{"formula": "thermal atomic layer deposition of CoSi2 from CoCl2 followed by Si3H8 on the Si-terminated CoSi2(111) surface", "case": "doses: 10 Pa for 2 s then 100 Pa for 10 s, with 5 s purges", "xc": "a mean-field microkinetic model on optB88-vdW//rev-vdW-DF2 (worse than guessing on published processes)", "remark": "this model missed its lab check; growth from the precursor alone may be false; some by-products' volatility is assumed; saturation is unsure, as dense layers rebuild the surface; no growth of CoSi2; that may be false, as this functional puts deposition too far uphill; not yet steady", "net Co atom uptake per ALD cycle at 100 °C [atoms/nm²]": 0.0058, "net Si atom uptake per ALD cycle at 100 °C [atoms/nm²]": 0.00}